{"formula": "ZnSiP2 (120) surface", "sg": "Pna21", "xc": "DFT-r2SCAN", "surface energy γ [J m-2]": 0.87}
{"formula": "Pd7Se6", "sg": "Pm-3m", "xc": "DFT-r2SCAN", "incompressibility [GPa]": 111}